Relaxed structures from a DFT study of C on Zr's site in HfZrO4 (P21)

They can include metastable forms and reference structures, such as a clean host or a free molecule. Learned potentials proposed many of the starting structures, and made any amorphous part.

A periodic cell (CHf16O64Zr15, charge -4), relaxed in r2SCAN with forces of up to 0.54 eV/Å left:
96
Lattice="-0.0046 0 10.5321 10.0993 0 5.2652 -0.0023 10.1551 5.266" pbc="T T T"
Zr 3.592 0.329 2.584
O 5.212 1.358 3.829
O 0.196 6.429 3.852
O 0.132 1.281 3.998
O 0.041 3.983 4.211
O 2.848 0.775 4.526
O 7.85 0.773 4.525
O 2.919 5.707 4.572
Hf 3.886 2.579 5.057
Hf 6.184 0.046 5.395
Hf 1.128 0.102 5.385
Hf 1.167 5.136 5.443
O 2.037 8.027 5.761
O 2.188 3.261 5.914
O 7.173 3.252 5.954
O 9.805 1.228 6.41
O 4.81 1.316 6.426
O 4.838 6.379 6.498
O 4.837 3.837 6.711
O 2.138 0.722 7.222
O 7.171 0.701 7.183
O 2.124 5.706 7.243
O 7.197 5.813 7.227
O 1.742 9.879 7.358
Zr 6.217 2.546 7.748
Zr 1.215 7.728 7.682
Zr 1.19 2.602 7.759
Zr 6.133 7.701 7.753
Zr 9.026 0.13 8.046
Zr 3.84 0.023 8.07
Zr 8.954 5.062 8.077
Zr 3.825 5.091 8.15
O 7.911 3.259 8.596
O 2.974 8.063 8.589
O 7.908 8.358 8.59
O 2.884 3.217 8.69
O 0.177 1.329 9.148
O 5.153 1.281 9.101
O 0.178 6.407 9.144
O 5.241 6.365 9.159
O 0.262 3.844 9.339
O 0.172 8.919 9.326
O 5.233 8.936 9.313
O 5.261 3.817 9.384
O 7.838 0.812 9.776
O 7.881 5.853 9.848
O 2.873 5.723 9.932
O 2.828 0.671 10.04
Hf 8.98 2.58 10.341
Hf 8.88 7.628 10.338
Hf 3.86 7.652 10.338
Hf 3.882 2.509 10.509
Hf 6.234 5.096 10.716
Hf 1.137 5.047 10.831
O 7.162 8.349 11.187
O 2.183 8.409 11.202
O 7.306 3.339 11.26
O 2.154 3.218 11.441
O 5.079 1.265 11.672
O 4.865 6.396 11.746
O 9.876 6.361 11.737
O 9.896 1.336 11.792
O 9.72 8.845 11.848
O 4.83 8.949 11.935
O 9.953 3.849 12.004
O 4.946 3.86 11.977
O 7.271 0.725 12.427
C 2.729 2.414 12.516
O 7.222 5.841 12.49
O 2.163 5.854 12.484
Zr 6.296 2.56 13.017
Zr 1.162 7.693 12.967
Zr 6.248 7.693 12.988
Zr 8.919 0.066 13.342
Zr 8.956 5.14 13.344
Zr 3.912 5.155 13.318
O 3.031 3.219 13.622
O 2.905 8.329 13.843
O 7.975 3.293 13.902
O 7.917 8.386 13.899
O 5.263 6.41 14.425
O 5.253 3.886 14.631
O 0.16 8.941 14.556
O 5.231 8.917 14.565
O 7.905 5.844 15.13
Hf 3.865 7.615 15.631
Hf 8.927 7.652 15.611
Hf 8.959 2.597 15.691
Hf 6.261 10.135 15.918
Hf 6.23 5.11 16.026
Hf 1.041 10.126 16.009
O 7.202 8.348 16.508
O 9.935 6.442 17.015
O 9.694 3.963 17.053
O 4.724 8.933 17.146
O 9.881 8.957 17.163

A periodic cell (CHf16O64Zr15, charge -4), relaxed in r2SCAN with forces of up to 0.49 eV/Å left:
96
Lattice="-0.0046 0 10.5321 10.0993 0 5.2652 -0.0023 10.1551 5.266" pbc="T T T"
Zr 3.635 0.187 2.646
O 5.221 1.348 3.846
O 0.203 6.432 3.855
O 0.138 1.284 4.001
O 0.046 3.985 4.211
O 2.854 0.759 4.539
O 7.859 0.762 4.531
O 2.921 5.708 4.567
Hf 3.882 2.571 5.05
Hf 1.126 0.102 5.392
Hf 6.189 0.051 5.404
Hf 1.172 5.139 5.444
O 2.051 8.035 5.766
O 2.19 3.265 5.913
O 7.169 3.24 5.953
O 9.806 1.232 6.413
O 4.808 1.316 6.436
O 4.847 6.369 6.49
O 4.838 3.833 6.708
O 2.14 0.723 7.22
O 7.171 0.697 7.188
O 2.136 5.729 7.24
O 7.199 5.804 7.226
O 1.757 9.896 7.355
Zr 1.213 7.739 7.679
Zr 6.161 7.682 7.747
Zr 6.214 2.547 7.753
Zr 1.191 2.602 7.761
Zr 3.841 0.025 8.078
Zr 9.026 0.135 8.051
Zr 3.831 5.086 8.146
Zr 8.963 5.06 8.078
O 7.915 3.255 8.596
O 2.98 8.145 8.593
O 7.919 8.352 8.585
O 2.877 3.234 8.691
O 0.179 1.333 9.15
O 5.168 1.275 9.116
O 0.178 6.413 9.135
O 5.239 6.372 9.155
O 0.256 3.849 9.335
O 0.175 8.924 9.325
O 5.225 8.954 9.296
O 5.258 3.819 9.379
O 7.845 0.802 9.784
O 7.885 5.855 9.845
O 2.867 5.761 9.914
O 2.825 0.672 10.002
Hf 8.982 2.581 10.341
Hf 8.887 7.63 10.339
Hf 3.863 7.654 10.345
Hf 3.871 2.501 10.52
Hf 6.237 5.091 10.714
Hf 1.145 5.04 10.831
O 7.164 8.349 11.18
O 2.184 8.405 11.202
O 7.304 3.329 11.257
O 2.132 3.23 11.439
O 5.051 1.24 11.704
O 4.87 6.395 11.74
O 9.88 6.364 11.736
O 9.892 1.337 11.796
O 9.732 8.849 11.853
O 4.833 8.945 11.93
O 4.955 3.865 11.971
O 9.957 3.852 12.003
O 7.267 0.718 12.432
C 2.773 2.418 12.485
O 7.225 5.84 12.486
O 2.168 5.851 12.482
Zr 6.282 2.555 13.017
Zr 1.166 7.692 12.967
Zr 6.252 7.692 12.987
Zr 8.924 0.068 13.344
Zr 8.956 5.139 13.345
Zr 3.916 5.151 13.313
O 3.055 3.206 13.608
O 2.911 8.324 13.839
O 7.969 3.287 13.899
O 7.925 8.378 13.891
O 5.27 6.404 14.42
O 5.254 3.88 14.629
O 0.166 8.946 14.561
O 5.234 8.913 14.57
O 7.908 5.839 15.13
Hf 3.87 7.601 15.622
Hf 8.933 7.649 15.608
Hf 8.957 2.598 15.689
Hf 6.258 10.14 15.927
Hf 6.232 5.1 16.02
Hf 1.049 10.14 16.011
O 7.21 8.344 16.501
O 9.682 3.968 17.047
O 9.94 6.441 17.015
O 4.745 8.906 17.15
O 9.886 8.958 17.165
